GdNiIr4 in P63/mmc by r²SCAN -> ρ_calc 16.42 g/cm3, decomposition energy ΔE_d (compound minus competing phases) 51 meV atom⁻¹, atomisation energy per atom 6.56 eV/atom, density of states at the Fermi energy 0.89 per eV per atom
C15 GdFe2 in Fd-3m by r²SCAN -> ρ_calc 8.88 g/cm3, decomposition energy ΔE_d (compound minus competing phases) 2 meV atom⁻¹, atomisation energy per atom 4.45 eV/atom, density of states at the Fermi energy 0.85 per eV per atom
aluminium metaphosphate in R-3 by r2SCAN+rVV10 -> ρ_calc 2.04 g/cm3, decomposition energy ΔE_d (compound minus competing phases) 42 meV atom⁻¹, atomisation energy per atom 5.63 eV/atom; vs expt.: AlP3O9 (tetragonal): density 2.78 g/cm³
ZrH in Pm-3, no spin by r²SCAN -> ρ_calc 6.14 g/cm3, atomisation energy per atom 4.43 eV/atom, density of states at the Fermi energy 0.21 per eV per atom